Computed values

Y$_{3}$PdGe$_{3}$ in #12 | r2SCAN | 400–700 nm absorption cross section per volume of a sphere in water in the small-particle limit: 14 μm²/μm³ | 700–1350 nm absorption cross section per volume of a sphere in water in the small-particle limit: 7.3 μm²/μm³
Pt3B in P6322 | r2SCAN | 400–700 nm absorption cross section per volume of a sphere in water in the small-particle limit: 19 μm²/μm³ | 700–1350 nm absorption cross section per volume of a sphere in water in the small-particle limit: 4.7 μm²/μm³
dhcp Pd in P63/mmc | r2SCAN | 400–700 nm absorption cross section per volume of a sphere in water in the small-particle limit: 14 μm²/μm³ | 700–1350 nm absorption cross section per volume of a sphere in water in the small-particle limit: 3.1 μm²/μm³
Sr$_{2}$Pd$_{6}$Ge in #225 | r2SCAN | 400–700 nm absorption cross section per volume of a sphere in water in the small-particle limit: 21 μm²/μm³ | 700–1350 nm absorption cross section per volume of a sphere in water in the small-particle limit: 6.5 μm²/μm³